Calculated properties

| Crystal | Functional | Remark | Result |
|---|---|---|---|
| SiS2(110) on an AgAlTe2(101) substrate | r2SCAN+rVV10 | - | interfacial work of separation 0.196 J m⁻²; minimum atom–atom distance between film and substrate 2.86 Å; potential step due to the interface dipole -0.436 eV |
| hexagonal YSi2(10-11) on an InGaSb2(100) [zincblende (110)] substrate | r2SCAN+rVV10 | this method failed a lab check: work of separation | interfacial work of separation 0.837 J m⁻² |
| CdTe(110) on a Cu2S(100) substrate | r2SCAN+rVV10 | - | interfacial work of separation 0.341 J m⁻²; minimum atom–atom distance between film and substrate 2.60 Å; potential step due to the interface dipole -0.0876 eV |
| P-31c Ti6O(0001) on P-3m1 Ba5Ta4O15(0001) | r2SCAN+rVV10 | this method failed a lab check: work of separation | interfacial work of separation 1.86 J m⁻² |
| Fm-3m Mg2Si(110) on P63/mmc MoTe2(0001), fit 2 | r2SCAN+rVV10 | - | interfacial work of separation 0.371 J m⁻²; minimum atom–atom distance between film and substrate 3.08 Å; potential step due to the interface dipole -0.121 eV |
| bilayer Hf5P2Te4 | r2SCAN+rVV10 | this method failed a lab check: work of separation | work of adhesion 0.375 J m⁻² |
| TaN(11-20) (P-6m2) on a PtSe2(0001) substrate | r2SCAN+rVV10 | - | interfacial work of separation 1.58 J m⁻²; minimum atom–atom distance between film and substrate 2.54 Å; CPD -0.308 eV |
| YMg(100) on a TiC(100) substrate | r2SCAN+rVV10 | - | interfacial work of separation 2.22 J m⁻²; minimum atom–atom distance between film and substrate 2.39 Å; CPD -1.61 eV |
| TiO2(101) (I41/amd) on a GeSb2Te4(0001) substrate | r2SCAN+rVV10 | - | interfacial work of separation 0.263 J m⁻²; minimum atom–atom distance between film and substrate 3.09 Å; potential step due to the interface dipole 0.325 eV |
| Ag2ZnSnS4(103) on a MgB9N(01-15) substrate | r2SCAN+rVV10 | - | interfacial work of separation 2.58 J m⁻²; minimum atom–atom distance between film and substrate 1.85 Å; potential step due to the interface dipole 0.770 eV |
| LaH2(111) on a VB(001) substrate | r2SCAN+rVV10 | - | interfacial work of separation 2.27 J m⁻²; minimum atom–atom distance between film and substrate 1.80 Å; CPD -1.45 eV |
| MoSi2(001) on a Ta2O5(110) substrate | r2SCAN+rVV10 | this method failed a lab check: work of separation | interfacial work of separation 1.27 J m⁻² |
| LaH2(111) on a TiN(100) substrate | r2SCAN+rVV10 | - | interfacial work of separation 1.18 J m⁻²; minimum atom–atom distance between film and substrate 1.92 Å; CPD -0.254 eV |
| F-43m AlAs(110) on Cc Cu2SiSe3(010), fit 2 | r2SCAN+rVV10 | - | interfacial work of separation 0.658 J m⁻²; minimum atom–atom distance between film and substrate 2.29 Å; potential step due to the interface dipole -0.285 eV |
| Fm-3m Au(111) on Pnma LaYO3(110), fit 3 | r2SCAN+rVV10 | this method failed a lab check: work of separation | interfacial work of separation 0.911 J m⁻² |
| Ta-terminated Ta2N(10−11)/Cu3Au(111) interface | r2SCAN+rVV10 | - | interfacial work of separation 3.77 J m⁻²; metal–substrate work of adhesion W_a (not exceeding 2σ_metal) 3.26 J m⁻²; Young–Dupré contact angle 0 deg; interlayer distance at the interface 1.67 Å |
| Fm-3m Ni(100) on I-42m Cu2CdGeSe4(001) | r2SCAN+rVV10 | this method failed a lab check: work of separation | interfacial work of separation 2.26 J m⁻² |
| C2/m Al2O3(100) on Pm-3m SrTiO3(100) | r2SCAN+rVV10 | - | interfacial work of separation 1.85 J m⁻²; minimum atom–atom distance between film and substrate 1.97 Å; potential step due to the interface dipole 0.642 eV |
| CaSb2O6(10-11) on a TiO2(101) (P42/mnm) substrate | r2SCAN+rVV10 | - | interfacial work of separation 1.26 J m⁻²; minimum atom–atom distance between film and substrate 1.87 Å; potential step due to the interface dipole 0.0344 eV |
| CaMg2N2(0001) on a NaBr(100) substrate | r2SCAN+rVV10 | - | interfacial work of separation 0.281 J m⁻²; minimum atom–atom distance between film and substrate 2.93 Å; potential step due to the interface dipole 0.184 eV |
| Ag(110) on a TiCoSb(110) substrate | r2SCAN+rVV10 | this method failed a lab check: work of separation | interfacial work of separation 2.25 J m⁻² |
| TaB2(10-11) on a Ti2AlN(0001) substrate | r2SCAN+rVV10 | - | interfacial work of separation 5.02 J m⁻²; minimum atom–atom distance between film and substrate 2.26 Å; CPD -0.375 eV |
| InAs(110) on a BaAgSb(10-10) substrate | r2SCAN+rVV10 | - | interfacial work of separation 0.490 J m⁻²; minimum atom–atom distance between film and substrate 2.48 Å; potential step due to the interface dipole 0.641 eV |
| Ti3Al(10-10) on a MoSi2(101) substrate | r2SCAN+rVV10 | - | interfacial work of separation 4.09 J m⁻²; minimum atom–atom distance between film and substrate 2.43 Å; CPD -1.45 eV |
| P4/mmm TiAlN2(001) [rock salt (100)] on Fm-3m Ca(100) | r2SCAN+rVV10 | - | interfacial work of separation 0.841 J m⁻²; minimum atom–atom distance between film and substrate 2.79 Å; CPD -1.20 eV |
| Pm-3m ScRh3(100) on I4/mmm Pt2Si(112), fit 3 | r2SCAN+rVV10 | - | interfacial work of separation 3.94 J m⁻²; minimum atom–atom distance between film and substrate 2.28 Å; CPD -0.846 eV |
| TiSi(001) on a HgCdTe2(100) [zincblende (110)] substrate | r2SCAN+rVV10 | this method failed a lab check: work of separation | interfacial work of separation 1.39 J m⁻² |
| Pd16S7(110) on a NiAl(110) substrate | r2SCAN+rVV10 | - | interfacial work of separation 2.96 J m⁻²; minimum atom–atom distance between film and substrate 2.30 Å; CPD 0.0162 eV |
| Pb2ZrTiO6(110) [perovskite (100)] on an InP(100) substrate | r2SCAN+rVV10 | - | interfacial work of separation 1.21 J m⁻²; minimum atom–atom distance between film and substrate 2.12 Å; potential step due to the interface dipole -0.347 eV |
| hexagonal YSi2(10-10) on a MoSe2(0001) substrate | r2SCAN+rVV10 | this method failed a lab check: work of separation | interfacial work of separation 0.346 J m⁻² |
| Hf2S(0001) on a Fe(100) substrate | r2SCAN+rVV10 | - | interfacial work of separation 3.93 J m⁻²; minimum atom–atom distance between film and substrate 2.56 Å; CPD 0.670 eV |
| LiC(011) on a CaS(100) substrate | r2SCAN+rVV10 | - | interfacial work of separation 0.584 J m⁻²; minimum atom–atom distance between film and substrate 2.44 Å; potential step due to the interface dipole -0.209 eV |